BaGePd₃ in Imma, no. 74 by r2SCAN -> optical dielectric constant (real part, 633 nm) 2.0, imaginary relative permittivity (2nk) at 633 nm 17
Al₂BiY₅ in I4/mcm, no. 140 by r2SCAN -> optical dielectric constant (real part, 633 nm) -1.8, imaginary relative permittivity (2nk) at 633 nm 14
Heusler GaHfNi₂ by r2SCAN -> optical dielectric constant (real part, 633 nm) 7.4, imaginary relative permittivity (2nk) at 633 nm 17
Mo₃Ta₅ in P2/m, no. 10 by r2SCAN -> optical dielectric constant (real part, 633 nm) -0.55, imaginary relative permittivity (2nk) at 633 nm 23
InSb₂Se in P2₁/m, no. 11 by r2SCAN+rVV10 -> optical dielectric constant (real part, 633 nm) 7.1, imaginary relative permittivity (2nk) at 633 nm 24
Ir₄Rh in R-3m, no. 166 by r2SCAN -> optical dielectric constant (real part, 633 nm) -25, imaginary relative permittivity (2nk) at 633 nm 38
As₂Pd₄Sr in Cmmm, no. 65 by r2SCAN -> optical dielectric constant (real part, 633 nm) -1.1, imaginary relative permittivity (2nk) at 633 nm 13
Ru₂Sc₃Zn in P4/mmm, no. 123 by r2SCAN -> optical dielectric constant (real part, 633 nm) 3.8, imaginary relative permittivity (2nk) at 633 nm 14
La3Pd2PtSn3 in P-62m by r2SCAN -> optical dielectric constant (real part, 633 nm) 2.5, imaginary relative permittivity (2nk) at 633 nm 23
GaPdSb in P4₂/mmc, no. 131 by r2SCAN -> optical dielectric constant (real part, 633 nm) -11, imaginary relative permittivity (2nk) at 633 nm 20
BaCuIn₂ in Cmcm, no. 63 by r2SCAN -> optical dielectric constant (real part, 633 nm) -0.41, imaginary relative permittivity (2nk) at 633 nm 17
Cu₃Pt₄ in C2/m, no. 12 by r2SCAN -> optical dielectric constant (real part, 633 nm) -17, imaginary relative permittivity (2nk) at 633 nm 23